Calculated properties

palladium monosulfide (PdS) (P42/mmc) by PET-OMAD-S (machine-learned potential) -> bulk modulus 105 GPa